Simulation summary

According to mBEEF, RbSbSn in No. 160 has an electron effective mass of 0.09 electron masses.
According to r2SCAN, Al2O5Zr in No. 63 has an electron effective mass of 1.45 electron masses.
According to r2SCAN, CaCs2F6Mg in No. 225 has an electron effective mass of 0.44 electron masses.
According to r2SCAN, LuGa2N3 in Imm2 has an electron effective mass of 0.24 electron masses.
At the PBEsol level, At3CsRb2 in No. 164 shows an electron effective mass of 0.27 electron masses.
At the r2SCAN level, AsBaO3 in No. 225 shows an electron effective mass of 0.25 electron masses.
According to r2SCAN, SeTe5Zn6 in No. 146 has an electron effective mass of 0.13 electron masses.
According to EV93, AlCsSe2 in No. 40 has an electron effective mass of 0.36 electron masses.
At the HLE16 level, Au4Br3ISe4 in No. 1 shows an electron effective mass of 0.54 electron masses.
At the PBEsol level, Cd2Pb2S3Se in No. 5 (remark: doubtful: the gap is so narrow that the bands may be inverted) shows an electron effective mass of 0.16 electron masses.
At the LDA level, AsClSe in No. 11 shows an electron effective mass of 0.26 electron masses.
At the LDA (VWN) level, AlInN3Sc in No. 164 shows an electron effective mass of 0.40 electron masses.
According to r2SCAN, RbGeH2 in C2 has an electron effective mass of 0.43 electron masses.
At the PBEsol level, KMgBiCl6 in P312 shows an electron effective mass of 1.20 electron masses.
According to PBEsol, LiAgPb2I6 in R3 has an electron effective mass of 0.77 electron masses.
According to LDA, Ag2AsN4P in No. 82 has an electron effective mass of 0.31 electron masses.